Computed values

hafnium monocarbide (HfC) (space group Fm-3m), Mn impurity, chemical-potential range limited by precipitation of the pure elements or by vacancies forming spontaneously, without other compounds as competing phases | PBEsol on r2SCAN geometries (remark: not checked against measurements) | Hf-rich equilibrium activation enthalpy of interstitial diffusion, with its most stable site as the zero of energy 4.56 eV | C-rich equilibrium activation enthalpy of interstitial diffusion, with its most stable site as the zero of energy 5.78 eV
N5Ta4 (space group I4/m), V impurity, chemical-potential range limited by precipitation of the pure elements or by vacancies forming spontaneously, without other compounds as competing phases | r²SCAN (remark: not checked against measurements) | Ta-rich equilibrium activation enthalpy of interstitial diffusion, with its most stable site as the zero of energy 5.22 eV | N-rich equilibrium activation enthalpy of interstitial diffusion, with its most stable site as the zero of energy 7.18 eV
niobium disilicide (NbSi2) (space group P6_222), Ir impurity, chemical-potential range limited by precipitation of the pure elements or by vacancies forming spontaneously, without other compounds as competing phases | RPBE on r2SCAN geometries (remark: not checked against measurements) | Nb-rich equilibrium activation enthalpy of interstitial diffusion, with its most stable site as the zero of energy 3.49 eV | Si-rich equilibrium activation enthalpy of interstitial diffusion, with its most stable site as the zero of energy 4.34 eV
niobium subnitride (Nb2N) (space group P-31m), Au impurity, chemical-potential range limited by precipitation of the pure elements or by vacancies forming spontaneously, without other compounds as competing phases | PBEsol on r2SCAN geometries (remark: not checked against measurements; a lower, disordered structure isn't counted; this route is in doubt) | Nb-rich equilibrium activation enthalpy of interstitial diffusion, with its most stable site as the zero of energy 4.41 eV | N-rich equilibrium activation enthalpy of interstitial diffusion, with its most stable site as the zero of energy 6.02 eV
titanium monocarbide (TiC) (space group Fm-3m), V impurity, chemical-potential range limited by precipitation of the pure elements or by vacancies forming spontaneously, without other compounds as competing phases | PBEsol on r2SCAN geometries (remark: not checked against measurements) | Ti-rich equilibrium activation enthalpy of interstitial diffusion, with its most stable site as the zero of energy 8.27 eV | C-rich equilibrium activation enthalpy of interstitial diffusion, with its most stable site as the zero of energy 8.93 eV
Nb (space group Im-3m), dissolved Ir | optB86b-vdW on r2SCAN geometries (remark: the same calculation in r2SCAN missed its lab check) | equilibrium E_a for interstitial diffusion, from the ground-state site 4.01 eV
tantalum mononitride (TaN) (space group P-62m), V impurity, chemical-potential range limited by precipitation of the pure elements or by vacancies forming spontaneously, without other compounds as competing phases | RPBE on r2SCAN geometries (remark: not checked against measurements; may not be converged with the cell's size; this route is in doubt) | Ta-rich equilibrium activation enthalpy of interstitial diffusion, with its most stable site as the zero of energy 8.33 eV | N-rich equilibrium activation enthalpy of interstitial diffusion, with its most stable site as the zero of energy 10.29 eV
IrSi (space group Pnma), dissolved Cr, rich limits set by the pure elements or spontaneous vacancies, ignoring other compounds | PBEsol on r2SCAN geometries (remark: not checked against measurements) | Ir-rich equilibrium activation enthalpy of interstitial diffusion, with its most stable site as the zero of energy 2.90 eV | Si-rich equilibrium activation enthalpy of interstitial diffusion, with its most stable site as the zero of energy 4.35 eV